Simulation summary

When tetragonal Al2 Co1 Ir2 in I4/mmm is calculated with TASK, the magnetization M is 0.6 μ_B/atom.